DFT results

When a neutral rhodium-on-titanium antisite (Rh<sub>Ti</sub>) in TiRh<sub>7</sub> in Fm-3m, No. 225 (32-atom supercell) is calculated with TASK, the density of electronic states g(E) within roughly 0.4 eV on either side of the Fermi level is 1.044 states/eV per atom.

We ran r2SCAN meta-GGA on a neutral calcium-on-aluminum antisite (Ca<sub>Al</sub>) (site 3 of 3) in Ca<sub>2</sub>Pt<sub>3</sub>PdAl<sub>4</sub> in P-4m2, No. 115 (30-atom supercell) and found that its density of electronic states g(E) within roughly 0.4 eV on either side of the Fermi level is 0.418 states/eV per atom.

When Mo3Pt2Cu3 in P-4m2 is calculated with HSE06 hybrid DFT, the density of electronic states g(E) within roughly 0.4 eV on either side of the Fermi level is 0.423 states/eV per atom.

We ran r2SCAN meta-GGA on substitutional cadmium on the tin site (Cd<sub>Sn</sub>) in Cu<sub>5</sub>Sn in F-43m, No. 216 (substituted fraction x = 1/4) and found that its density of electronic states g(E) within roughly 0.4 eV on either side of the Fermi level is 0.363 states/eV per atom.

We ran HSE06 hybrid DFT on substitutional zinc on the aluminum site (Zn<sub>Al</sub>) in MgLa<sub>2</sub>Al in P4/mmm, No. 123 (substituted fraction x = 1/8) and found that its density of electronic states g(E) within roughly 0.4 eV on either side of the Fermi level is 0.641 states/eV per atom.

We ran DFT-LDA on TiAl<sub>3</sub> (titanium trialuminide) in I4/mmm, No. 139 and found that its density of electronic states g(E) within roughly 0.4 eV on either side of the Fermi level is 0.389 states/eV per atom.

When TiNb<sub>6</sub>Ga in Amm2, No. 38 is calculated with HSE06 hybrid DFT, the density of electronic states g(E) within roughly 0.4 eV on either side of the Fermi level is 0.820 states/eV per atom.

We ran DFT (PBEsol) on BaPtSnGe<sub>2</sub> in I4mm, No. 107 and found that its density of electronic states g(E) within roughly 0.4 eV on either side of the Fermi level is 0.353 states/eV per atom.

When the neutral palladium vacancy (V<sub>Pd</sub>) (site 2 of 7) in Pd<sub>11</sub>In<sub>5</sub> in P2/m, No. 10 (32-atom supercell) is calculated with HISS, the density of electronic states g(E) within roughly 0.4 eV on either side of the Fermi level is 0.204 states/eV per atom.

When EuMg2Sb2 in P-3m1 is calculated with HSE06 hybrid DFT, the density of electronic states g(E) within roughly 0.4 eV on either side of the Fermi level is 0.008 states/eV per atom and the maximum local spin moment is 6.944 μ_B.

When Ta<sub>2</sub>Nb<sub>4</sub>CN<sub>5</sub> in P-6m2, No. 187 is calculated with DFT (PBEsol), the density of electronic states g(E) within roughly 0.4 eV on either side of the Fermi level is 0.292 states/eV per atom.

We ran r²SCAN+SOC on substitutional sodium on the gold site (Na<sub>Au</sub>) in A15 Ta<sub>3</sub>Au in Pm-3n, No. 223 (substituted fraction x = 1/8) and found that its density of electronic states g(E) within roughly 0.4 eV on either side of the Fermi level is 0.998 states/eV per atom.

When substitutional titanium on the hafnium site (Ti<sub>Hf</sub>) (10-fold site) in Hf<sub>3</sub>Te<sub>2</sub> in I4/mmm, No. 139 (3.7% Ti-doped) is calculated with HSE06+D3(BJ), the density of electronic states g(E) within roughly 0.4 eV on either side of the Fermi level is 0.382 states/eV per atom.

We ran HSEsol on substitutional cadmium on the yttrium site (Cd<sub>Y</sub>) in Y<sub>2</sub>BiO<sub>2</sub> in I4/mmm, No. 139 (10% Cd-doped) and found that its density of electronic states g(E) within roughly 0.4 eV on either side of the Fermi level is 0.115 states/eV per atom.

We ran DFT (PBEsol) on Si substituting for Ge (9-fold site) in Y2Sc4Ge3O2 in I4/mmm (8.33% Si) and found that its density of electronic states g(E) within roughly 0.4 eV on either side of the Fermi level is 0.513 states/eV per atom.

When substitutional tantalum on the titanium site (Ta<sub>Ti</sub>) (next to 1 C) in Ti<sub>3</sub>GaC in C2/m, No. 12 (substituted fraction x = 1/18) is calculated with HSE06 hybrid DFT, the density of electronic states g(E) within roughly 0.4 eV on either side of the Fermi level is 0.461 states/eV per atom.